First-principles data

compound  symmetry  theory  remark  total (electronic + ionic) dielectric constant
Ga5P3As2  Imm2  GGA-PBEsol  doubtful  13.9